AgCdHgAlS4 in Ama2 / PBEsol / theoretical band gap 0.60 eV
CuZn2P2O8(0 0 1) surface in P-1, 6.1 Å slab / PBEsol / surface energy 0.27 J/m²
Ca2Ni(0 0 1) surface in Cmcm, 7.9 Å slab / PBEsol / work function 2.66 eV
MgHgZn2Te4(11-20) surface in P3m1, 4.4 Å slab / HSE06 / theoretical band gap 3.13 eV